Simulation summary

* Cl on the Si site at the (113) twin boundary in C54 TiSi₂, most stable site, one solute atom per 0.72 nm², with a the shortest axis and c the longest: r2SCAN meta-GGA r_min(Cl–Ti) measured from the solute 2.53 Å, r_min(Cl–Si) measured from the solute 2.71 Å, Bader charge of solute Cl -0.77 e, V_Voronoi of the Cl solute 17.1 Å³